Calculated properties

* 2D heterostructure SnSb2Te4/HfNBr: r²SCAN+rVV10 with HSE06 band edges barrier height for electrons going from the bottom layer to the top layer -0.336 eV
* Bi2Se3 on ZrNCl: r²SCAN+rVV10 with HSE06 band edges barrier height for electrons going from the bottom layer to the top layer -0.896 eV